* freestanding GaN thin film with (0001) orientation and 7 cation layers derived from the wurtzite structure (P63mc), 2×2 slab, 3 OH⁻ on the positive face and 3 H⁺ on the negative face, 1 In on the Ga sublattice per 35 Å² cell, in the outermost cation layer next to the H⁺-covered face: PBEsol on r2SCAN+rVV10 geometries (remark: not checked against measurements) solution energy (taking up wurtzite InN and giving off wurtzite GaN) 0.485 eV per In
* free-standing β-Ga₂O₃ (100) slab (C2/m phase) with 6 cation layers, 1 In on Ga sites per 35 Å² surface cell, in the first cation layer, 2×1 supercell, bare, hkl referred to 12.2 × 3.0 × 5.8 Å: r2SCAN on r2SCAN+rVV10 geometries (remark: not checked against measurements) solution energy (taking up bixbyite In2O3 and giving off β-Ga2O3) -0.045 eV per In, change in vacuum-level offset upon doping (face nearer the dopants minus far face) -0.27 eV